Calculated properties

1. Cu2NiTi (P21/m), (010) face, 3.8 Å film: DFT-LDA workfunction 4.55 eV
2. CsCl-type CoSi (Pm-3m): r2SCAN+rVV10 electronic DOS in a window of about ±0.4 eV centered on the Fermi energy 0.495 states/eV per atom, spin polarisation near the Fermi level -64.33 %, maximum spin magnetic moment on a single atom 0.960 μ_B
3. NbZr3C4 (Cmmm), H_i⁰, 32-atom cell, from the pure elements: HSE06 hybrid DFT (remark: doubtful: it includes the strain energy of another functional's geometry) E_form 1.03 eV
4. PbAt2 (R-3m), sheet, 3 layers: HSE06 hybrid DFT CBM depth below vacuum 3.78 eV
5. AlBa2 (C2/m), (110) face, 8.8 Å film: MS-B86bl (remark: doubtful: it includes the strain energy of another functional's geometry) surface energy σ 0.29 J/m^2
6. Ga2Ag2Mg2Se5I (Cc), far pair: DFT-LDA (remark: doubtful: it includes the strain energy of another functional's geometry) energy change ΔE on forming the pair from isolated defects 0.121 eV
7. Ga3Co2FeZr3 (P-62m): MACE-MPA-0 (machine-learned potential) B0 137 GPa
8. IrNaK2H6 (Fm-3m), (110) face, 11.3 Å film: GGA-PBEsol theoretical minimum direct band gap 2.122 eV